First-principles data

Compound, Symmetry, Case, Theory, Result
As₄S₄Si, "I4̄, #82", carriers: holes, "full matrix elements in PBEsol, on HSE06's bands", hole mobility from full matrix elements 49 cm²/(V s)
GaAl2Bi2, I-4, -, r²SCAN, volume 30.7 Å³ per atom